We ran r²SCAN+rVV10 on MeOH adsorbed on bare anatase TiO2(001) (molecular adsorption, coverage 0.78 nm⁻²) (remark: the real surface's reconstruction is left out; the surface is metastable, as it has a lower form; at best metastable, as a reacted form is lower in r2SCAN+rVV10) and found that its closest bonding distance of adsorbate O to surface Ti is 2.14 angstrom, its largest Δd(C-O) on adsorption is 0.025 angstrom, its largest Δd(C-H) on adsorption is -0.006 angstrom and its largest Δd(O-H) on adsorption is 0.005 angstrom.
When O$_3$/TiO$_2$-terminated tetragonal SrTiO$_3$(001) (clean) (molecular adsorption, coverage 0.83 nm⁻²) is calculated with r²SCAN+rVV10 (remark: the gap nearly closes, so it's sensitive to the cell and method; the real surface's reconstruction is left out), the closest bonding distance of adsorbate O to surface Ti is 2.07 angstrom and the largest change in d(O–O) from the free to the adsorbed molecule is 0.089 angstrom.